{"formula": "MgO", "sg": "Fm-3m", "case": "Co migration by the interstitial mechanism, path: the lowest for long-range travel, charge +1", "xc": "GGA-PBEsol", "remark": "a rival form or path lies close; the supercell may bias an open shell's anisotropy; not checked against measurements", "slope of the migration barrier with tensile biaxial strain in the (001) plane (minimum over orientations) [meV/%]": -201, "slope of the migration barrier with tensile biaxial strain in the (001) plane (maximum over orientations) [meV/%]": 90, "slope of the migration barrier with tensile strain under uniaxial stress along [110] (minimum over orientations) [meV/%]": -141, "slope of the migration barrier with tensile strain under uniaxial stress along [110] (maximum over orientations) [meV/%]": 68}
{"formula": "ZrSiO4", "sg": "I41/amd", "case": "Mo migration by the interstitial mechanism, path: the lowest for long-range travel along one line, charge +2", "xc": "HSE06", "remark": "the supercell may bias an open shell's anisotropy; not checked against measurements", "slope of the migration barrier with tensile biaxial strain in the (001) plane [meV/%]": -143, "slope of the migration barrier with tensile strain under uniaxial stress along [100] (minimum over orientations) [meV/%]": -79, "slope of the migration barrier with tensile strain under uniaxial stress along [100] (maximum over orientations) [meV/%]": -58}
{"formula": "zinc oxide", "case": "migration of the Pt interstitial, path: the lowest for long-range travel within one plane, charge +1", "xc": "HSE06", "remark": "a rival form or path lies close; the supercell may bias an open shell's anisotropy; not checked against measurements", "slope of the migration barrier with tensile biaxial strain in the (001) plane [meV/%]": -24, "slope of the migration barrier with tensile strain under uniaxial stress along [100] (minimum over orientations) [meV/%]": -31, "slope of the migration barrier with tensile strain under uniaxial stress along [100] (maximum over orientations) [meV/%]": 10}
{"formula": "α-quartz germanium dioxide", "sg": "P3121", "case": "migration of the vanadium interstitial, path: the lowest for long-range travel along one line, charge +2", "xc": "r²SCAN", "remark": "a rival form or path lies close; the supercell may bias an open shell's anisotropy; not checked against measurements", "slope of the migration barrier with tensile biaxial strain in the (001) plane [meV/%]": 8, "slope of the migration barrier with tensile strain under uniaxial stress along [100] (minimum over orientations) [meV/%]": -29, "slope of the migration barrier with tensile strain under uniaxial stress along [100] (maximum over orientations) [meV/%]": 37}
{"formula": "theta-alumina", "sg": "C2/m", "case": "migration of the Ni interstitial, path: the lowest for long-range travel along one line, charge +2", "xc": "GGA-PBEsol", "remark": "a rival form or path lies close; the supercell may bias an open shell's anisotropy; not checked against measurements", "slope of the migration barrier with tensile biaxial strain in the (001) plane [meV/%]": -149, "slope of the migration barrier with tensile strain under uniaxial stress along [100] [meV/%]": -37}
{"formula": "cubic yttrium oxide", "sg": "Ia-3", "case": "migration of the W interstitial, path: the lowest for long-range travel, charge +2", "xc": "HSE06", "remark": "the supercell may bias an open shell's anisotropy; not checked against measurements", "slope of the migration barrier with tensile biaxial strain in the (001) plane (minimum over orientations) [meV/%]": -143, "slope of the migration barrier with tensile biaxial strain in the (001) plane (maximum over orientations) [meV/%]": 31, "slope of the migration barrier with tensile strain under uniaxial stress along [110] (minimum over orientations) [meV/%]": -126, "slope of the migration barrier with tensile strain under uniaxial stress along [110] (maximum over orientations) [meV/%]": 92}
{"formula": "anatase titanium dioxide", "sg": "I41/amd", "case": "migration of the Ag interstitial, path: the lowest for long-range travel, charge +2", "xc": "r²SCAN", "remark": "the supercell may bias an open shell's anisotropy; not checked against measurements", "slope of the migration barrier with tensile biaxial strain in the (001) plane [meV/%]": 41, "slope of the migration barrier with tensile strain under uniaxial stress along [100] (minimum over orientations) [meV/%]": -96, "slope of the migration barrier with tensile strain under uniaxial stress along [100] (maximum over orientations) [meV/%]": 129}